{"formula": "amorphous ternary oxide containing indium and gallium in a mole ratio of 1 to 2", "case": "O atom (bonded to 1 In and 2 Ga; 3.78 Å from the defect) at interstitial H (charge +1; as a hydroxyl; nearest metals Ga at 2.2 Å, Ga at 2.4 Å, Ga at 2.7 Å, Ga at 2.7 Å and Ga at 2.8 Å)", "xc": "DFT-r2SCAN", "remark": "such values missed their lab check; a learned potential made the glass; includes a lasting rearrangement of the glass", "quadrupole coupling C_Q of ¹⁷O [MHz]": 4.37, "field-gradient asymmetry η": 0.75}
{"formula": "amorphous indium gallium zinc oxide with an atomic ratio of In:Ga:Zn = 1:1:2", "case": "O atom (bonded to 2 In and 1 Ga at 1.81 to 2.12 Å), pristine, quenched model 8", "xc": "DFT-r2SCAN", "remark": "such values missed their lab check; a learned potential made the glass", "quadrupole coupling C_Q of ¹⁷O [MHz]": 4.96, "field-gradient asymmetry η": 0.42}
{"formula": "gaseous AsO2H", "case": "name: hydridodioxoarsenic", "xc": "binary-encounter-Bethe (BEB) theory on G0W0 levels//ωB97X-D3(BJ)", "remark": "not checked against measurements", "electron-impact ionization rate coefficient (Maxwellian electrons, kT = 2 eV) [m³/s]": 7.7e-17, "electron-impact ionization rate coefficient (Maxwellian electrons, kT = 3 eV) [m³/s]": 8.5e-16, "electron-impact ionization rate coefficient (Maxwellian electrons, kT = 5 eV) [m³/s]": 6.8e-15, "electron-impact ionization rate coefficient (Maxwellian electrons, kT = 10 eV) [m³/s]": 4e-14}
{"formula": "SiCl3OH* → SiCl3* + OH* on the Mo/Si-terminated tetragonal MoSi2(110) surface", "xc": "harmonic transition-state theory on rev-vdW-DF2", "remark": "this method missed its lab check on barriers", "log10 of the forward rate constant in s⁻¹ (200 °C)": 2.1, "log10 of the forward rate constant in s⁻¹ (300 °C)": 3.9, "log10 of the forward rate constant in s⁻¹ (400 °C)": 5.2, "log10 of the backward rate constant in s⁻¹ (300 °C, per site at unit coverages)": 6.0, "log10 of the reaction probability per collision from the gas (300 °C)": 0.0}
{"formula": "strained Si(001)-2x1:H (−3.0% in-plane, negative for compression)", "case": "reaction H* + H* → H2(g) (recombinative desorption; both atoms leave one Si atom) with both atoms from the first of two neighbouring top atoms that aren't dimerised (SiH-H and SiH-H), 2.22 nm² surface cell", "xc": "rev-vdW-DF2//r2SCAN+rVV10", "remark": "r2SCAN+rVV10 missed its lab check on barriers", "activation barrier (largest rise from a minimum to a saddle) [eV]": 1.84, "reverse barrier (largest rise from a minimum to a saddle) [eV]": 0.48}
{"formula": "one additional F atom incorporated in an amorphous W64B20N16 matrix", "case": "single cell, bottleneck of the minimum-barrier percolating pathway, d(W) = 2.02, 2.07, 2.31, 2.41 Å, no zero-point correction", "xc": "PBEsol on rescaled r2SCAN geometries", "remark": "not checked against measurements; a cell of the glass isn't fully settled; the settled glass's own saddles weren't calculated, which makes the barrier unsure; an unconverged hop may be higher; for H in metallic glasses such barriers are mostly above the measured ones; a learned potential made the glass", "activation energy of permeation (per atom, from F2 gas) [eV]": 0.88}
{"formula": "oxygen vacancy close to the interface between amorphous SiO2 and (-201) β-Ga2O3", "case": "β-Ga2O3 side of interface 1, 1.0 Å deep, site bound to 3 Ga atoms", "xc": "DFT-r2SCAN", "remark": "one site in one model; shallow levels aren't counted", "stable charge with the Fermi level at the VBM of β-Ga2O3 [e]": 2, "stable charge with the Fermi level at the CBM of β-Ga2O3 [e]": 0.00}
{"formula": "SiC", "sg": "F-43m, cubic", "case": "Na_i at the Si-terminated core of the 30° Shockley partial, Burgers vector 1/6⟨112⟩, line along ⟨110⟩, glide plane (111), core structure: glide set, with its core atoms paired along the line, one defect per 12.3 Å of line", "xc": "DFT-r2SCAN", "distance from Na to its nearest atom (in the bulk, charge +1) [Å]": 1.99, "Löwdin charge of Na (in the bulk, charge +1) [e]": 0.80}
{"formula": "Me3Ga on the clean (110) face of RuO2", "case": "not dissociated, surface concentration 0.85E14 cm-2", "xc": "rev-vdW-DF2", "remark": "the same calculation in r2SCAN+rVV10 missed its lab check; at best metastable, as a reacted form is lower in r2SCAN+rVV10", "adsorption energy (negative if bound) [eV]": -1.43}
{"formula": "Mo", "sg": "Im-3m, cubic", "case": "Ta_Mo-C_i pair, 108-site supercell, pair separation 3.53 Å, 2 common host neighbors, C coordinated by 6 Mo", "xc": "RPBE on rescaled r2SCAN geometries", "remark": "not checked against measurements", "binding energy (positive if they attract) [eV]": 0.045}
{"formula": "atomic H adsorbed on Ru/Si-terminated CsCl-type RuSi(110) precovered with 14.4 Si per nm²", "case": "surface cell area 0.97 nm²", "xc": "rev-vdW-DF2", "remark": "the surface itself rearranges", "shortest bond from adsorbate H to surface Si [Å]": 1.51}
{"formula": "initially bare β-Si3N4(10-10), after adsorbing 4.5 H per nm²", "case": "removal of one surface atom as NH3(g), 1.32 nm² cell", "xc": "r2SCAN+rVV10", "remark": "not checked against measurements; a rebuilt layer, which a real surface needn't reach; an upper bound", "removal energy (at the easiest site found, with any ligands taken from the surface) [eV]": 5.41}
{"formula": "a 6-atom Sn cluster on monolayer 1T-PtSe2", "case": "unreacted with the surface", "xc": "DFT-PBEsol", "remark": "the same calculation in r2SCAN+rVV10 missed its lab check", "energy of the heaped or upright form less the flat-lying form [eV]": -0.91}
{"formula": "GaAl7N8", "sg": "Cm, monoclinic", "case": "Pt interstitial, alloy with an ordered atomic arrangement", "xc": "DFT-HSE06", "remark": "a lower state may be missing; not converged with the cell's size; spin-orbit coupling matters here, and is left out; less sure for a partly filled d or f shell; the host's gap may be too narrow; this method missed its lab check", "transition level above valence band (+1/0) [eV]": 1.81, "transition level below conduction band (+1/0) [eV]": 3.42}
{"formula": "CaMgSi2O6 in non-crystalline form", "case": "reaction Si-O + NH3 → Si-NH2 + H-O of one molecule with one Si-O bond, at one 1.65 Å bond picked for a low product, with the attacked Si bonded to 4 O, and the leaving O to 1 Si and 2 Mg at angles of 113° and 125° to the bond, at the transition state", "xc": "r2SCAN+rVV10", "remark": "a learned potential made the glass", "imaginary wavenumber with the rest of the glass held still [cm-1]": 325, "distance from the attacked Si to the leaving O [Å]": 2.44, "distance from the attacked Si to the molecule's N [Å]": 1.82, "distance from the molecule's N to the transferred H [Å]": 1.07, "distance from the leaving O to the transferred H [Å]": 1.53}
{"formula": "amorphous ternary oxide containing gallium and zinc in a mole ratio of 1 to 1", "case": "Zn atom (bonded to 4 O at 1.91 to 2.15 Å), pristine, quenched model 3", "xc": "DFT-r2SCAN", "remark": "such values missed their lab check; a learned potential made the glass", "quadrupole coupling C_Q of ⁶⁷Zn [MHz]": 26.8, "field-gradient asymmetry η": 0.61}
{"formula": "NiSi2", "sg": "Fm-3m, cubic", "case": "interstitial F (F_{i}) diffusion, at 1 bar F2, assuming a dilute solution and no compound formation", "xc": "r2SCAN + harmonic transition-state theory", "remark": "not checked against measurements; beyond the dilute limit, so only a formal value", "log10 of the permeability in atoms/(m s) (100 °C)": 9.4}
{"formula": "amorphous indium gallium zinc oxide with an atomic ratio of In:Ga:Zn = 2:1:3", "case": "Zn atom (bonded to 4 O at 1.92 to 2.06 Å), pristine, quenched model 4", "xc": "HSE06 on r2SCAN geometries", "remark": "such values missed their lab check; a learned potential made the glass", "quadrupole coupling C_Q of ⁶⁷Zn [MHz]": 13.1}
{"formula": "one Br atom on free-standing graphene with a four-atom hole (one C and its three neighbours)", "xc": "rev-vdW-DF2 on r2SCAN+rVV10 geometries", "remark": "barely checked against measurements", "binding energy (at its deepest site, against the free atom, positive if bound) [eV]": 1.38, "energy relative to ½ Br2 (at its deepest site) [eV]": -0.15, "energy relative to an adatom on the pristine sheet (at its deepest site) [eV]": -0.52}
{"formula": "wurtzite GaN", "sg": "P63mc, hexagonal", "case": "Ca–Mn defect pair (Ca_{Ga}–Mn_{Ga}), charge -1, spin 2, about Cs symmetry, nucleus: Ga with 4 N at 1.92 to 1.96 Å, 3.21 Å from the atom with the most spin, mean of 2 alike", "xc": "r2SCAN on HSE06 geometries", "quadrupole coupling eQVzz/h of ⁶⁹Ga [MHz]": -4.73, "net spin on the atom (in its Voronoi cell) [electrons]": 0.014}
{"formula": "clean (11-20) AlN", "case": "reaction AlCl3(g) → AlCl2* + Cl* (dissociative adsorption; AlCl2 goes to the N atom and Cl to the Al atom) at two bonded surface atoms (bare Al and bare N), 1.07 nm² supercell", "xc": "r2SCAN+rVV10", "remark": "charges from the smooth valence density", "total Bader charge of the atoms that came from the gas (with the products adsorbed) [e]": -0.12}
{"formula": "wurtzite ZnO with Cd on 8.33% of the cation sites", "case": "(0001) film at -3% biaxial strain, one quasi-random Zn44Cd4O48 cell", "xc": "r2SCAN+rVV10", "mean Born effective charge of Zn (perpendicular to c) [e]": 2.06, "mean Born effective charge of Zn (along c) [e]": 2.20, "mean Born effective charge of Cd (perpendicular to c) [e]": 2.16, "mean Born effective charge of Cd (along c) [e]": 2.31, "mean Born effective charge of O (perpendicular to c) [e]": -2.07, "mean Born effective charge of O (along c) [e]": -2.21}
{"formula": "clean (111) surface of aluminum", "case": "C atom (bonded to 3 H and C; one of 4 alike) of intact adsorbed Hf(NEtMe)4, θ = 0.69 nm⁻²", "xc": "PBEsol ΔSCF on r2SCAN+rVV10 geometries", "remark": "its lab check passed, but had no case like this; the hole is probably overscreened in this small cell; a charge-transfer final state, so the main line may lie higher", "core-level C 1s binding energy (from the Fermi level, calibrated to one measured line) [eV]": 285.57}
{"formula": "Ge(111) with a monolayer of H (one on each outermost Ge atom)", "case": "etch step (*Ge)SiH2Cl + HF(g) → *GeH + SiH2ClF(g) (HF breaking the last Si-Ge back bond), 1.25 nm² surface cell", "xc": "r2SCAN+rVV10", "length of the new Ge-H bond in the product [Å]": 1.54}
{"formula": "OsAl", "sg": "Pm-3m, cubic", "case": "freestanding 1.47-nm-diameter nanowire oriented along the [100] direction, 38 atoms per unit cell, composition Al19Os19", "xc": "DFT-r2SCAN", "remark": "this method missed its lab check on elements' work functions; magnetic here, unlike the bulk, perhaps spuriously", "work function [eV]": 4.56}
{"formula": "Ti5Si3", "sg": "P63/mcm, hexagonal", "case": "B interstitial, lowest-energy site, B coordinated by 6 Ti, B from B2H6 with H2 released", "xc": "DFT-r2SCAN", "remark": "not checked against measurements", "solution energy (without zero-point energy) [eV]": -0.94, "solution energy (with zero-point energy) [eV]": -1.28}
{"formula": "O-vacancy complex with 2 N in place of 2 neighboring O, near the interface between amorphous SiO2 and the amorphous InGaZnO4 beneath it", "case": "0.7 Å into the a-InGaZnO4 from interface 2", "xc": "DFT-HSE06", "remark": "one site in one model; its depth differs with its charge; this method missed its lab check", "isotropic N-14 hyperfine coupling of the atom with the most spin (charge state +3) [MHz]": 21.7}
{"formula": "single Nb adatom at a close-packed step of Rh(100)", "xc": "DFT-PBEsol", "remark": "the same calculation in r2SCAN+rVV10 missed its lab check on barriers", "hopping barrier on the upper terrace [eV]": 1.139, "hopping barrier along the step's foot [eV]": 0.840, "barrier for descending the step by a hop, from its upper edge [eV]": 1.836, "Ehrlich-Schwoebel barrier by a hop (descent saddle less terrace saddle) [eV]": 1.004, "barrier for descending the step by exchange, from its upper edge [eV]": 0.770, "Ehrlich-Schwoebel barrier by exchange (descent saddle less terrace saddle) [eV]": -0.062}
{"formula": "AuAl2", "sg": "Fm-3m, cubic", "case": "Sn incorporated on the Al sublattice, chemical-potential range limited by precipitation of the pure elements or by vacancies forming spontaneously, without other compounds as competing phases", "xc": "DFT-r2SCAN", "remark": "not checked against measurements", "solution energy (Au-rich, Sn from bulk Sn) [eV]": 0.08, "solution energy (Al-rich, Sn from bulk Sn) [eV]": 0.81}
{"formula": "amorphous ternary oxide containing gallium and zinc in a mole ratio of 5 to 1", "case": "Ga atom (bonded to 5 O; 3.54 Å from the defect) at an O vacancy (charge +2; the missing O was bonded to 3 Ga; nearest metals Ga at 1.9 Å, Ga at 2.2 Å, Ga at 2.3 Å, Ga at 3.0 Å and Ga at 3.5 Å)", "xc": "HSE06 on r2SCAN geometries", "remark": "such values missed their lab check; a learned potential made the glass", "quadrupole coupling C_Q of ⁷¹Ga [MHz]": -14.8}
{"formula": "zircon-type ZrSiO4", "case": "N–vacancy defect pair (N_{O}–V_{O}), charge 0, spin 1/2, about Cs symmetry, nucleus: Zr with 1 N at 2.11 Å and 7 O at 2.14 to 2.34 Å, 3.55 Å from the atom with the most spin", "xc": "DD-PBE0 on HSE06 geometries", "remark": "this charge is never the stable one; the isotropic part lacks core polarization", "axial ⁹¹Zr hyperfine coupling b (A∥ = a + 2b) [MHz]": -4.17}
{"formula": "the transition state of the gas-phase reaction Hf(CH3)2Cp2 + HOSiH2OSiH2OH → Hf(OSiH2OSiH2OH)(CH3)Cp2 + CH4", "case": "singlet path; path: direct proton transfer from the second OH; second reactant: a molecular model of a pair of neighbouring silanols; surface modeled: silica", "xc": "ωB97X-D3(BJ)", "Hf-O distance (forming bond) [Å]": 2.38, "Hf-O Mayer bond order (forming bond)": 0.37, "H-C distance (forming bond) [Å]": 2.37, "H-C Mayer bond order (forming bond)": 0.05, "H-O distance (forming bond) [Å]": 3.21, "H-O Mayer bond order (forming bond)": 0.00}